Simulation summary

Compound	System	Functional	Remark	Result
wet-etch step in which HCl in water breaks the Ga-N bond of the GaN cluster model Ga(OH)2(H2O)-NHGa(OH)2(H2O)	3 additional explicit water molecules, 1 M preassociated etchant, incoming ligand binds to the metal first	ωB97M-V/SMD//B3LYP-D4	this method missed its lab check; includes the metal's uptake of water; the metal may hold too few waters; forms with a further bridge, which can be much lower, were left out	Gibbs free energy of the reactant complex relative to the separated reactants at 25 °C -35.9 kJ mol⁻¹
aqueous-phase HOCl oxidation of the Si(SiH3)(OH)2-SiH3 cluster model of Si at its Si-Si bond	single-step oxidation in 1 M etchant, 3 extra water molecules treated explicitly	PBE0-D3(BJ)/SMD//B3LYP-D4	this method missed its lab check	Gibbs free energy of the reactant complex relative to the separated reactants at 25 °C 17.6 kJ mol⁻¹; Gibbs energy of the transition state relative to the separated reactants (2 Si-O bonds form, Si-Si breaks, O-Cl breaks and 2 H transfers, 25 °C) 67.3 kJ/mol; free energy of the product complex with respect to the isolated reactants at 25 °C -449.1 kJ mol⁻¹
HF2⁻ attack on a Si(OH)3-Ge(GeH3)3 cluster representing SiGe with Si–Ge bond rupture in aqueous medium	with 3 extra explicit water molecules and 1 M etchant, via an associative route	ωB97M-V/C-PCM//B3LYP-D4	this method missed its lab check	Gibbs free energy of the reactant complex relative to the separated reactants at 25 °C 5.0 kJ mol⁻¹; G(TS1) − G(separated reactants) for Si–F formation at 25 °C 50.3 kJ mol⁻¹; Gibbs free energy of the first intermediate (adduct) relative to the separated reactants at 25 °C 28.2 kJ mol⁻¹; free energy of the second transition state (Si–Ge bond breaking) relative to the isolated reactants at 25 °C 17.1 kJ mol⁻¹; ΔG of the second intermediate vs. separated reactants (bond broken, new group bound to the center, 25 °C) -17.2 kJ mol⁻¹; TS3 Gibbs energy vs. free reactants (3 H transfers, 25 °C) 10.1 kJ mol⁻¹
aqueous cleavage of the B-O bond of [BF3-OSiH3]⁻ (a cluster model of borosilicate glass) by water (helped by H3PO4)	3 additional explicit water molecules, 1 M etchant, direct pathway without adduct formation	r2SCAN-D4/SMD//B3LYP-D4	this method missed its lab check	Gibbs free energy of the reactant complex relative to the separated reactants at 25 °C 5.4 kJ mol⁻¹; ΔG(TS) relative to separated reactants (B–O formation, B–O scission, H transfer, 25 °C) 118.4 kJ mol⁻¹; free energy of the product complex with respect to the isolated reactants at 25 °C 12.1 kJ mol⁻¹
the aqueous cleavage of the Si-H bond of SiH(SiH3)2-H (a cluster model of silicon) by F⁻	6 further explicit waters, etchant at 1 mol/L, associative path	ωB97M-V/C-PCM//B3LYP-D4	this method missed its lab check	Gibbs free energy of the reactant complex relative to the separated reactants at 25 °C 35.3 kJ mol⁻¹; G(TS1) − G(separated reactants) for Si–F formation at 25 °C 57.8 kJ mol⁻¹; ΔG of the adduct intermediate with respect to the separate reactants at 25 °C 55.2 kJ mol⁻¹; relative Gibbs energy of TS2 (Si-H cleavage and H transfer, 25 °C, separated reactants = 0) 108.5 kJ mol⁻¹; free energy of the product complex with respect to the isolated reactants at 25 °C -12.7 kJ mol⁻¹
the aqueous cleavage of the Si-O bond of Si(OH)3-OC(O)CH3 (a cluster model of deposited SiO2) by HF2⁻	3 further explicit waters, etchant at 1 mol/L, associative path	PBE0-D3(BJ)/SMD//B3LYP-D4	this method missed its lab check	Gibbs free energy of the reactant complex relative to the separated reactants at 25 °C 4.1 kJ mol⁻¹; G(TS1) − G(separated reactants) for Si–F bond formation with H transfer at 25 °C 31.8 kJ mol⁻¹; ΔG of the adduct intermediate with respect to the separate reactants at 25 °C -2.1 kJ mol⁻¹; ΔG(separated reactants → TS2) for Si–O bond cleavage with transfer of hydrogen at 25 °C 6.8 kJ mol⁻¹; free energy of the product complex with respect to the isolated reactants at 25 °C -28.7 kJ mol⁻¹
aqueous oxidation of the Si-Si bond of SiH3-SiH3 (a cluster model of silicon) by peracetic acid with HF	3 additional explicit water molecules, 1 M preassociated etchant, single-step oxidation	PBE0-D3(BJ)/SMD//B3LYP-D4	this method missed its lab check	Gibbs free energy of the reactant complex relative to the separated reactants at 25 °C 26.2 kJ mol⁻¹
Si-C cleavage by HF(aq) in SiF3-C(SiH3)3 (cluster model for SiC or SiCO)	with 3 extra explicit water molecules and 1 M etchant, via an associative route	PBE0-D3(BJ)/SMD//B3LYP-D4	this method missed its lab check	Gibbs free energy of the reactant complex relative to the separated reactants at 25 °C 28.0 kJ mol⁻¹; G(TS1) − G(separated reactants) for Si–F bond formation with H transfer at 25 °C 39.4 kJ mol⁻¹; ΔG of the adduct intermediate with respect to the separate reactants at 25 °C 14.1 kJ mol⁻¹; free energy of the second transition state (Si–C bond breaking and hydrogen transfer) relative to the isolated reactants at 25 °C 133.4 kJ mol⁻¹; free energy of the product complex with respect to the isolated reactants at 25 °C -54.6 kJ mol⁻¹
the aqueous cleavage of the Si-N bond of Si(NH2)F2-N(SiH3)2 (a cluster model of silicon nitride) by OH⁻ with N(CH3)4⁺	3 further explicit waters, etchant at 1 mol/L, its parts already together, associative path	r2SCAN-D4/SMD//B3LYP-D4	this method missed its lab check	Gibbs free energy of the reactant complex relative to the separated reactants at 25 °C 23.8 kJ mol⁻¹; G(TS1) − G(separated reactants) for Si–O bond formation with H transfer at 25 °C 38.4 kJ mol⁻¹; Gibbs free energy of the first intermediate (adduct) relative to the separated reactants at 25 °C -53.3 kJ mol⁻¹; ΔG(isolated reactants → TS2) at 25 °C (Si-O formation and 2 H transfers in TS2) 5.7 kJ mol⁻¹; relative Gibbs energy of the adduct INT2 (25 °C, separated reactants as zero) -54.8 kJ mol⁻¹; relative Gibbs energy of intermediate 3 (adduct, 25 °C, separated reactants = 0) -6.1 kJ mol⁻¹
Si(OH)3-Si(SiH3)(GeH3)2/HF2⁻ etch reaction (SiGe cluster model, Si-Si bond breaking, aqueous)	with 3 extra explicit water molecules and 1 M etchant, via an associative route	ωB97M-V/SMD//B3LYP-D4	this method missed its lab check	Gibbs free energy of the reactant complex relative to the separated reactants at 25 °C 6.4 kJ mol⁻¹; G(TS1) − G(separated reactants) for Si–F formation at 25 °C 52.0 kJ mol⁻¹; Gibbs free energy of the first intermediate (adduct) relative to the separated reactants at 25 °C 25.2 kJ mol⁻¹; free energy of the second transition state (Si–Si bond breaking) with respect to the isolated reactants at 25 °C 36.3 kJ mol⁻¹; ΔG of the second intermediate vs. separated reactants (bond broken, new group bound to the center, 25 °C) 4.2 kJ mol⁻¹; free energy of the third activated complex (H transfer) relative to the sum of the individual reactant free energies at 25 °C 15.7 kJ mol⁻¹
the aqueous cleavage of the Zn-S bond of Zn(OH)(H2O)2-SH (a cluster model of ZnS) by OH⁻	3 further explicit waters, etchant at 1 mol/L, hydrolysis	LC-ωPBE-D3(BJ)/SMD//B3LYP-D4	this method missed its lab check; includes the metal's uptake of water; the metal may hold too few waters	Gibbs free energy of the reactant complex relative to the separated reactants at 25 °C -23.6 kJ mol⁻¹; Gibbs free energy of the transition state (Zn–O formation, Zn–S cleavage) relative to the separated reactants at 25 °C 39.0 kJ mol⁻¹; free energy of the product complex with respect to the isolated reactants at 25 °C 24.8 kJ mol⁻¹
HF/AcOH-induced Si–Ge scission in SiH2(GeH3)-GeH3 (a cluster mimicking SiGe) in aqueous medium	1 M pre-complexed etchant, +3 explicit H2O, associative route	LC-ωPBE-D3(BJ)/SMD//B3LYP-D4	this method missed its lab check	Gibbs free energy of the reactant complex relative to the separated reactants at 25 °C 27.1 kJ mol⁻¹